Computed values

triclinic In2AlGaB2N6 in P1 by DFT (r2SCAN) -> electron effective mass 0.35 m_0
Zn2STe in R3m, +1% biaxial strain in the (10-10) plane by hybrid DFT (HSE06) -> calculated VBM–CBM gap 1.16 eV [expt.: unstrained ZnS0.5Te0.5 (alloy): band gap = 2.36 eV]